Computed values

[r2SCAN] SnCoLa5 in P4/mmm, tetragonal: net spin moment = 0.20 Bohr magnetons per atom
[r2SCAN] InPt4Ni3 in Pmma, orthorhombic: net spin moment = 0.45 Bohr magnetons per atom
[r2SCAN] Au6CaBa12 in Im-3, cubic: net spin moment = 0.04 Bohr magnetons per atom
[r2SCAN] PuGa in Immm: net spin moment = 2.74 Bohr magnetons per atom
[r2SCAN] SrFe2Ga9 in P6/mmm: net spin moment = 0.00 Bohr magnetons per atom
[r2SCAN] CoFe3Ti4 in Pmmm, orthorhombic: net spin moment = 0.14 Bohr magnetons per atom
[r2SCAN] Zn3FeTi4 in P4/mmm, tetragonal: net spin moment = 0.00 Bohr magnetons per atom
[r2SCAN+rVV10] Rb3CeU2S6 in C2/m: net spin moment = 0.58 Bohr magnetons per atom
[r2SCAN] VTi2C2 in C2/m, monoclinic: net spin moment = 0.00 Bohr magnetons per atom
[r2SCAN] Cu3B2P3O15H3 in Cc, monoclinic: net spin moment = 0.04 Bohr magnetons per atom
[r2SCAN+rVV10] NpCs2S2Cl2 in I4/mmm, tetragonal: net spin moment = 0.00 Bohr magnetons per atom
[r2SCAN+U] KCo(HCO2)3 in P6_322, hexagonal: net spin moment = 0.00 Bohr magnetons per atom
[r2SCAN] PtK2RbO2 in Pnnm, orthorhombic: net spin moment = 0.17 Bohr magnetons per atom
[r2SCAN] Ni5MnSe in P4/mmm, tetragonal: net spin moment = 0.00 Bohr magnetons per atom
[r2SCAN] Sc2Mn4Ni3C3 in C2/c: net spin moment = 0.00 Bohr magnetons per atom
[r2SCAN+rVV10] VAg3KSe4 in P-43m, cubic: net spin moment = 0.00 Bohr magnetons per atom
[r2SCAN] Al2Ni9Ta in P4/mmm, tetragonal: net spin moment = 0.07 Bohr magnetons per atom
[r2SCAN] CuCrTaS4 in Imma: net spin moment = 0.00 Bohr magnetons per atom
[r2SCAN] PuOs2Si2 in I4/mmm: net spin moment = 1.10 Bohr magnetons per atom
[r2SCAN] GaMn3 in P4mm, tetragonal: net spin moment = 0.00 Bohr magnetons per atom; vs experiment: GaMn3 (D0_22, I4/mmm): saturation moment per atom 0.1 μB
[r2SCAN+rVV10] AgRbIBr6 in Imm2, orthorhombic: net spin moment = 0.00 Bohr magnetons per atom
[r2SCAN+rVV10] PuFr4O5 in I4, tetragonal: net spin moment = 0.00 Bohr magnetons per atom
[r2SCAN] Na3US4 in P2/c: net spin moment = 0.00 Bohr magnetons per atom
[r2SCAN] Zr8MnGa2 in Immm: net spin moment = 0.00 Bohr magnetons per atom
[r2SCAN] AmNa8Si6O18 in R-3m, rhombohedral: net spin moment = 0.15 Bohr magnetons per atom
[r2SCAN] CoFe14Mn in Cmmm, orthorhombic: net spin moment = 2.66 Bohr magnetons per atom
[r2SCAN+U] Sr2VMoO6 in P4/mmm: net spin moment = 0.00 Bohr magnetons per atom
[r2SCAN] Au3Zr2 in I4/mmm, tetragonal: net spin moment = 0.00 Bohr magnetons per atom
[r2SCAN+U] Na2LaCeTi4O12 in C2: net spin moment = 0.05 Bohr magnetons per atom
[r2SCAN+U+rVV10] MnNa2RbI6 in P1, triclinic: net spin moment = 0.40 Bohr magnetons per atom
[r2SCAN+U+rVV10] InMn2NaCl6 in C2/c, monoclinic: net spin moment = 0.00 Bohr magnetons per atom
[r2SCAN] Fe3MnSi8 in P4/mmm, tetragonal: net spin moment = 0.10 Bohr magnetons per atom